{"formula": "Mo", "sg": "Im-3m", "case": "Cu-Cu pair (Cu on Mo's site), 108-site supercell, 2.66 Å apart, on lattice sites 2.73 Å apart, sharing no host neighbours", "xc": "PBEsol on rescaled r²SCAN geometries", "remark": "the same calculation in r2SCAN missed its lab check on indium's pairs in Cu and Ag", "binding energy (positive if they attract) [eV]": 0.213}
{"formula": "hexagonal ruthenium (Ru)", "sg": "P63/mmc, no. 194", "case": "defect pair of molybdenum and off-center fluorine, each replacing one ruthenium atom,, supercell of 96 sites, pair distance 3.43 Å, ideal sites 3.79 Å apart, 2 shared host neighbours, F with 3 neighbouring Ru", "xc": "PBEsol on rescaled r²SCAN geometries", "remark": "the same calculation in r2SCAN missed its lab check on indium's pairs in Cu and Ag; may include binding to the vacancy beside F; the interaction reaches far, so further shells and periodic images may matter", "binding energy (positive if they attract) [eV]": -0.028}